Simulation summary

formula & space group & system & method & remark & result \\
\hline
β-Si3N4(0001) with 6.0 F and 6.0 NH per nm² & - & etch step (*N)SiF3 + COF2(g) → *N(COF) + SiF4(g) (COF2 breaking the last Si-N back bond; once the site has reacted with 2 HF), 1.50 nm² cell & transition-state theory on HSE06-D3(BJ)//r2SCAN+rVV10 with a ωB97M-V cluster correction & r2SCAN+rVV10 missed its lab check on barriers & log10 of the forward rate per vacant site (s⁻¹) from the gas at a reactant partial pressure of 1 Torr and 25 °C -42.1; log10 of the forward rate per vacant site (s⁻¹) from the gas at a reactant partial pressure of 1 Torr and 250 °C -24.0; log10 of the forward rate per vacant site (s⁻¹) from the gas at a reactant partial pressure of 1 Torr and 600 °C -14.1; log10 of the rate constant in s⁻¹ for reaction from the adsorbed state at 25 °C -36.3; log10 of the rate constant in s⁻¹ for reaction from the adsorbed state at 250 °C -16.2; log10 of the rate constant in s⁻¹ for reaction from the adsorbed state at 600 °C -5.5 \\
the gas-phase protolysis Ru(MeCp)2 + HI → Ru(MeCp)I + MeCpH & - & MeCpH: 1-methylcyclopentadiene & ωB97M-V//ωB97X-D3(BJ) & - & Eckart-barrier tunneling enhancement factor at the highest saddle point at 100 °C 1; Eckart-barrier tunneling enhancement factor at the highest saddle point at 200 °C 1; Eckart-barrier tunneling enhancement factor at the highest saddle point at 300 °C 1; Eckart-barrier tunneling enhancement factor at the highest saddle point at 400 °C 1 \\
hydroxylated rutile SnO2(110), 4.7 OH_t and 4.7 OH_b per nm² & - & surface Sn atom (bonded to 5 O, and to O of the adsorbate; 2.0 Å below the adsorbate-free surface's top heavy atom) beside the adsorbed product of the step OH* + MeSO3H → O3SMe* + H2O, coverage 0.78 per nm² & HSE06 ΔSCF on r2SCAN+rVV10 geometries & its lab check passed, but had no case like this; the product may have lower forms & Sn 3d5/2 binding energy shift relative to the substrate peak 0.35 eV \\
Ta & Im-3m & randomly placed Ag atoms on Ta sites, 12.0 per 100 lattice sites & r2SCAN on PBEsol geometries & - & approx. Ta share of PDOS(EF) 96 %; approx. Ag share of PDOS(EF) 4 % \\
the aqueous cleavage of the Si-Si bond of SiF3-SiH2CH3 (a cluster model of carbon-doped silicon) by OH⁻ & - & 3 further explicit waters, etchant at 1 mol/L, associative path & LC-ωPBE-D3(BJ)/SMD//B3LYP-D4 & this method missed its lab check & effective activation Gibbs energy at 25 °C (maximum rise above the lowest preceding minimum, reactants included) 115.5 kJ mol⁻¹; log10 of the Eyring rate constant per bond (s⁻¹) at 25 °C and 1 M etchant -7.4 \\
layered hexagonal (held flat) AlN with Si on 4.17% of the cation sites and C on 4.17% of the anion sites & - & stress-free, one quasi-random Al46Si2C2N46 cell & HSE06 on r2SCAN+rVV10 geometries & not checked against measurements & ΔEv relative to wurtzite (anion alignment) 0.87 eV; shift of the conduction band minimum from its wurtzite-phase value, referenced to the anions 0.29 eV \\
gaseous NbHEt4 & - & name: tetraethylhydridoniobium & ωB97X-D3(BJ) & - & largest angle subtended at Nb by C and H 130 ° \\
low-cristobalite SiO2(101) with F at 4.9 per nm² and 3.7 per nm² of added HF & - & recoil ejection of OSiF2(OH) from the surface, kick along the outward normal to the group OSiF2(OH) as a whole, which has 1 O-Si bond to the surface and whose O lies 2.60 Å below the highest atom, 1.63 nm² cell at 0 K & r2SCAN molecular dynamics & not checked against measurements; may be off, as the trajectory didn't conserve energy well; the threshold for a recoil of one of its atoms alone could be quite different & threshold recoil energy Eth 12.2 eV; threshold recoil energy / frozen-atom removal energy 1.76 \\
amorphous In-Ga-O with In:Ga = 2:1 & - & O atom (bonded to 3 In and 1 Ga; 2.39 Å from the defect) at an O vacancy (charge +2; the missing O was bonded to 2 In and 1 Ga; nearest metals Ga at 1.9 Å, In at 2.5 Å, In at 2.8 Å, In at 3.2 Å and In at 3.6 Å) & LAK on r2SCAN geometries & such values missed their lab check; a learned potential made the glass; includes a lasting rearrangement of the glass & ¹⁷O quadrupole coupling C_Q (eQV_zz/h) -3.20 MHz \\
the reaction HCHO* → HCO* + H* on Mo(110) precovered with 2.9 (CH3)3CN per nm² & - & 1.75 nm² cell & RPBE//rev-vdW-DF2 & the clean surface's cell may differ in width & coverage-induced shift of the transition-state energy from its clean-surface value, both relative to the gas phase 0.45 eV \\
Ni2Si & Pnma & vacancy-mediated antimony diffusion, starting from Sb on Ni's site and a vacancy of Ni, whose lowest pair has Sb moved to Si's site, axes b < a < c, rich limits set by the pure elements or spontaneous vacancies, ignoring other compounds & optB86b-vdW on r2SCAN geometries & the same calculation in r2SCAN missed its lab check; an upper bound; diffusion in real samples may be far faster & Q with thermal equilibrium vacancies (Ni-rich limit) 1.94 eV; Q with thermal equilibrium vacancies (Si-rich limit) 1.14 eV \\
bare Rh(111) & - & band of the antisymmetric Rh-C stretch of C bonded to O and three Rh (mixed with the skeletal bend at C bonded to O and three Rh; one mode per cell) at the reacting site after the step Ni(CO)4 → Ni(CO)3* + CO*, 1.0 nm² cell & r2SCAN+rVV10 & not checked against measurements; the product may have lower forms & IR intensity per cell with the field normal to the surface 0.0 km/mol \\
wurtzite AlN & - & carbon incorporated on the nitrogen sublattice paired with gallium incorporated on the aluminum sublattice, charge 0, spin 1/2, about C1 symmetry, nucleus: N with 4 Al at 1.89 to 1.91 Å, 3.11 Å from the atom with the most spin & r2SCAN on HSE06 geometries & in a test radical the isotropic part was over 25% off the all-electron value & a_iso(¹⁴N) 6.55 MHz; nitrogen-14 anisotropic hyperfine parameter (A∥ − a)/2 2.88 MHz \\
cubic diamond (C) & - & sodium at a substitutional site, net spin 1 μB at charge -2 and 0 μB at charge -3 & DD-r2SCAN & an unsure charge correction; such values missed their lab check & luminescence band width at 0 K for capture of an electron by the defect with charge -2 0.17 eV; free-to-bound emission linewidth at 0 K (hole capture in charge state -3) 0.17 eV \\
Al,Cl-codoped monoclinic ZrO2 (P21/c) with Al on 6.25% of cation sites and Cl on 3.12% of anion sites & - & stress-free, one quasi-random Zr30Al2O62Cl2 cell & r2SCAN+rVV10 & - & effective coordination number (ECN) of Al 5.2; mean Al bond length 1.917 Å; effective coordination number (ECN) of Zr 6.4; mean Zr bond length 2.135 Å; effective coordination number (ECN) of O 3.3; mean O bond length 2.121 Å \\
Cu(Me-amd) adsorbed on Al-terminated θ-CuAl2(001) precovered with 6.8 CH3 per nm² & - & 1.46 nm² cell, Me-amd: N,N'-dimethylacetamidinate & rev-vdW-DF2 & this method missed its lab check on clean surfaces; the surface itself rearranges; the layer rearranges into a higher form than its reference, and a lower one may exist & adsorption energy (negative values indicate binding) -3.50 eV \\
PtAl2 & Fm-3m & nitrogen in an interstitial position, under 1 bar of N2, if no compound forms & r2SCAN meta-GGA & not checked against measurements; the lowest interstitial has a host atom off its site, which may take a high barrier to reach; in the undisturbed crystal it would dissolve less, bind to vacancies much more strongly and perhaps move faster & base-10 logarithm of the solid solubility of nitrogen at 100 °C in atoms per matrix atom -8.1; base-10 logarithm of the solid solubility of nitrogen at 400 °C in atoms per matrix atom -6.1; base-10 logarithm of the solid solubility of nitrogen at 800 °C in atoms per matrix atom -5.1 \\
clean monoclinic ZrO2(-111) slab & - & N atom (bonded to N) of intact adsorbed N2O, coverage 0.75 per nm² & r2SCAN on r2SCAN+rVV10 geometries & less sure, as electrons probably drifted into a level that the hole pulls down & Bader charge on core-ionised N, counting the hole's positive charge -0.20 e; extra electrons in the adsorbate's Bader volumes with the core hole relative to the ground state (overestimate of charge transfer) 0.35 \\
zinc blende GaP & - & phosphorus-on-gallium antisite, charge -1, spin 1/2, about C3v symmetry, nucleus: Ga with 4 P at 2.35 to 2.36 Å, 6.93 Å from the atom with the most spin, mean of 3 alike & r2SCAN on HSE06 geometries & rough, as it's sensitive to the k-mesh; the isotropic part lacks core polarization; in a test radical the isotropic part was over 25% off the all-electron value & isotropic hyperfine parameter a(⁶⁹Ga) 23.5 MHz; Ga-69 dipolar hyperfine constant A_dip (A∥ = A_iso + 2A_dip) 1.10 MHz \\
an In dangling bond (backed by two P and one O) near the interface of Al2O3 on In-terminated InP(001) & - & 0.4 Å into the InP from interface 2, the lower cation-terminated (001) face of InP against Al2O3, total charge 0, reaction: In-H → H in one of that atom's back bonds & r2SCAN + harmonic transition-state theory & one path at one site in one model; the bonds that change differ from those named; the products have a lower arrangement; only H's modes are counted; no tunnelling; not checked against measurements & reverse H/D kinetic isotope effect at 125 °C 2.4; reverse H/D kinetic isotope effect at 400 °C 1.8 \\
bare NiAl(110) & - & C atom (bonded to 3 H and C) of intact adsorbed EtNH2, coverage 1.08 per nm² & PBEsol ΔSCF on r2SCAN+rVV10 geometries & its lab check passed, but had no case like this; the hole is probably overscreened in this small cell; a charge-transfer final state, so the main line may lie higher & EB(C 1s) (EF = 0, calibrated to one experimental line) 286.16 eV \\
attack of aqueous HF on SiH(GeH3)(OH)–H (molecular model of SiGe) with Si–H bond rupture & - & 3 further explicit waters, etchant at 1 mol/L, associative path & LC-ωPBE-D3(BJ)/SMD//B3LYP-D4 & this method missed its lab check; the change with temperature is unreliable & log10 of the Eyring rate constant per bond (s⁻¹) at 80 °C and 1 M etchant 1.1 \\
t-Hf0.5Zr0.5O2 (100) slab in vacuum (P42/nmc, 8 cation layers) & - & indexed on a 3.6 × 3.6 × 5.2 Å cell, Hf and Zr in alternate planes, with 1 HF taken up on each face per 37 Å² cell & LDA on r2SCAN+rVV10 geometries & not checked against measurements; it may have no barrier to the lower form; sensitive to the arrangement of H; only metastable & magnitude of the vacuum-level step across the film 0.00 eV \\
HN(CH3)2 adsorbed on Al-terminated D023-ZrAl3(110) & - & - & detailed balance with unit sticking on rev-vdW-DF2 & this method missed its lab check on binding energies & log10 of the desorption rate constant in s⁻¹ at 200 °C 4.5; log10 of the desorption rate constant in s⁻¹ at 300 °C 6.5; log10 of the desorption rate constant in s⁻¹ at 400 °C 8.0 \\
amorphous phase of In-Ga-Zn-O with 1:2:1 cation stoichiometry & - & Zn atom (bonded to 4 O; 3.89 Å from the defect) at interstitial H (charge -1; as H on metal; nearest metals Zn at 1.7 Å, Ga at 1.9 Å, Zn at 2.4 Å, Ga at 2.5 Å and In at 3.4 Å) & HSE06 on r2SCAN geometries & such values missed their lab check; a learned potential made the glass; usually not the lowest form at this charge & C_Q(⁶⁷Zn) 18.4 MHz \\
Al/Cu-terminated η2-CuAl(001) slab (axes b < c < a) with adsorbed CO & - & 1.23 nm² cell & optB88-vdW//rev-vdW-DF2 & not checked against measurements & mean adsorption energy per adsorbate at 0.8 per nm² (negative values mean binding) -0.80 eV; mean adsorption energy per adsorbate at 4.1 per nm² (negative values mean binding) -0.73 eV; mean adsorption energy per adsorbate at 5.7 per nm² (negative values mean binding) -0.71 eV; mean adsorption energy per adsorbate at 8.1 per nm² (negative values mean binding) -0.72 eV; mean adsorption energy per adsorbate at 9.7 per nm² (negative values mean binding) -0.74 eV; mean adsorption energy per adsorbate at 12.2 per nm² (negative values mean binding) -0.63 eV \\
baddeleyite-type HfO2 & - & barium incorporated on the hafnium sublattice paired with nitrogen incorporated on the oxygen sublattice, in its lowest form at each charge & r2SCAN meta-GGA & not checked against measurements & lowest principal value of the elastic dipole tensor for q = -1, EF = E_VBM (positive = expansive) 20.8 eV; intermediate principal value of the elastic dipole tensor (positive = expansive) for charge state -1, Fermi level at the VBM 24.1 eV; maximum principal elastic dipole, charge -1, EF − E_VBM = 0 (positive for expansion) 35.4 eV \\
α-Al2O3 & - & yttrium incorporated on the aluminum sublattice paired with an oxygen interstitial, charge +2, spin 1, about C1 symmetry, nucleus: O with 1 O at 1.38 Å, 1 Al at 1.81 Å and 1 Y at 2.37 Å, part of the defect, 3.97 Å from the atom with the most spin & HSE06 hybrid DFT & - & ¹⁷O HFC principal value Aii (lowest in magnitude) -37.1 MHz; ¹⁷O A-tensor eigenvalue of intermediate magnitude -37.9 MHz; ¹⁷O principal hyperfine coupling constant (largest in magnitude) -115 MHz; core-polarisation term of the isotropic ¹⁷O HFCC 21.4 MHz \\
N at the Σ9 symmetric tilt GB in bcc W with boundary plane (114) and tilt axis [1-10] & - & 1.17 solute atoms per nm² & r2SCAN meta-GGA & this method missed its lab check & lowest segregation energy E_seg,min with respect to the most stable solute site in bulk W (negative if bound) -2.61 eV \\
second transition state (TS2) for breaking the Si-N bond of the Si3N4 model cluster SiF3-N(SiH3)2 with HF2⁻(aq) & - & 4 further explicit waters, etchant at 1 mol/L, associative path; at this point: Si-F forms and H transfer & ωB97M-V/SMD//B3LYP-D4 & - & Si-N WBO (bond to leaving group) 0.65; intrinsic atomic orbital (IAO) charge on the Si center 1.96 e; IAO partial charge of the leaving nitrogen atom -1.35 e; Wiberg index for the partially formed Si-F bond 0.17 \\
interstitial O near the a-HfO2/a-InGa3Zn2O8 interface & - & 2.5 Å into the amorphous HfO2 from interface 1, bonded to 2 Hf + 1 O at charge +2, bonded to 3 Hf + 1 Zn at charge -2, Fermi level at the VBM of amorphous InGa3Zn2O8, against O2 molecules & HSE06 hybrid DFT & one site in one model; its depth differs with its charge; not checked against measurements & E^f (q = +2) -1.61 eV \\
NbSi2 & P6222 & C40 structure, in tension along [2-1-10], other stresses relaxed & r2SCAN meta-GGA & - & E_strain at tensile strain ε = 15% 237.4 meV per atom; E_strain at tensile strain ε = 17.5% 300.1 meV per atom; E_strain at tensile strain ε = 20% 363.1 meV per atom; E_strain at tensile strain ε = 22.5% 424.3 meV per atom \\